DFT results

## Sr2CaCu4O8 [Cmmm]
r2SCAN results
absorptive part of the interband relative permittivity at 3 eV: 2.9
absorptive part of the interband relative permittivity at 5 eV: 1.5

## CaPbTeO6 [P312]
r2SCAN results
Pb 6s PDOS per atom integrated over occupied states: 0.9
mean energy of the filled lead 6s states measured from the valence band edge: -6.71 eV
Pb 6p PDOS per atom integrated over occupied states: 0.9
mean energy of the filled lead 6p states measured from the valence band edge: -3.26 eV
Te 5s PDOS per atom integrated over occupied states: 0.7
mean energy of the filled tellurium 5s states measured from the valence band edge: -9.03 eV

## ZrPtAl [Pnma]
r2SCAN results
absorption cross section per particle volume (C_abs/V) for a small sphere immersed in water, 400 to 700 nm: 18 μm²/μm³
absorption cross section per particle volume (C_abs/V) for a small sphere immersed in water, 700 to 1350 nm: 5.0 μm²/μm³

## LiBaVF6 [C2]
r²SCAN+U results
avg. Bader vol. (Li): 2.9 Å³
avg. Bader vol. (Ba): 25.9 Å³
avg. Bader vol. (V): 7.8 Å³
avg. Bader vol. (F): 15.9 Å³

## SrMn7N10 [Pc]
r2SCAN results
Mn 3d PDOS per atom integrated over occupied states: 5.1
manganese 3d band centre (filled states only, Fermi level at zero): -3.89 eV
N 2p PDOS per atom integrated over occupied states: 4.2
nitrogen 2p band centre (filled states only, Fermi level at zero): -4.56 eV

## Fr4PoS [P4/mmm]
r²SCAN+rVV10 shifted to the HSE06 gap results
refractive index in the long-wavelength limit: 2.03
electronic part of the relative permittivity (ε_el): 4.11
real part of the complex refractive index at 589 nm: 2.22
long-wavelength refractive-index anisotropy: 0.024
double refraction for 589 nm light: 0.036
direct absorption onset at α = 1 μm⁻¹: 2.44 eV

## SrBi2Ta2O9 [I4/mmm]
r2SCAN results
density: 8.93 g/cc
lab value: SrBi2Ta2O9 (Cmc21): density 8.801 g/cm³ (from XRD lattice parameters)

## CrIrP [Pnma]
r2SCAN results
avg. Bader vol. (Cr): 10.3 Å³
avg. Bader vol. (Ir): 17.3 Å³
avg. Bader vol. (P): 13.4 Å³

## La2CuNiO6 [R-3]
r²SCAN+U results
D(E_F): 0.14 per eV per atom

## SrIr2Si2 [Fddd]
r2SCAN results
D(E_F): 0.25 per eV per atom

## AgCuF5 [Cmcm]
HSE06 results
theoretical E_g (direct): 1.35 eV

## Sn2Se3 [R-3c]
r²SCAN+rVV10 results
formation energy per atom: -0.33 eV per atom